Computed values

Pb<sub>3</sub>SSe<sub>2</sub> in Immm, No. 71
functional: PBEsol
volume: 27 Å³/atom

B2 AlCo in Pm-3m, No. 221, tin dopant on an aluminum site, 1 in 16
functional: LAK
remark: doubtful: it includes the strain energy of another functional's geometry
substitution energy: 2.7 eV

Rb<sub>2</sub>MgCaF<sub>6</sub> in Fm-3m, No. 225
functional: PBE
mean electron effective mass: 0.49 m_e

(0001)-oriented GaInO<sub>3</sub> surface in R-3, No. 148, 19.1 Å film
functional: MACE-MPA-0 (machine-learned potential)
surface energy: 1.2 J/m2

(100)-oriented CoFeAs<sub>2</sub> surface in Pmn2<sub>1</sub>, No. 31, 10.2 Å film
functional: PBE
remark: doubtful
density of states within about 0.2 eV of the Fermi level: 0.848 states/eV per atom

BeCdSn2P4 in I-4
functional: RPBE
hole mass (harmonic mean over directions): 0.172 m_e

In<sub>3</sub>Te<sub>4</sub> in Fd-3m, No. 227
functional: r2SCAN
lattice constant a: 12.45 Å

ordered BeCd<sub>0.5</sub>Zn<sub>0.5</sub>Te<sub>0.5</sub>Se<sub>1.5</sub> in Cm, No. 8
functional: revPBE+D3
mean electron effective mass: 0.18 m_e